Calculations on Sn3Si7 (#160) with PET-OMAD-S (machine-learned potential) yield an incompressibility of 67 GPa.